{"compound": "amorphous phase of In-Ga-Zn-O with 5:1:3 cation stoichiometry", "system": "O atom (bonded to 2 In and 1 Ga; 3.22 Å from the defect) at an O vacancy (charge +2; the missing O was bonded to 3 In and 1 Zn; nearest metals In at 2.3 Å, In at 2.7 Å, Zn at 2.7 Å, In at 2.8 Å and In at 3.4 Å)", "method": "HSE06 on r2SCAN geometries", "remark": "such values missed their lab check; a learned potential made the glass; includes a lasting rearrangement of the glass", "¹⁷O quadrupolar coupling constant C_Q [MHz]": 5.49}
{"compound": "Si-H cleavage by H2O(l) in Si(OH)2F-H", "system": "3 additional explicit water molecules, pure water, associative pathway, not the lowest one found", "method": "ωB97M-V/C-PCM//B3LYP-D4", "remark": "this method missed its lab check", "free energy of activation ΔG_act (25 °C, max. rise from reactants or any prior minimum) [kJ/mol]": 105.4}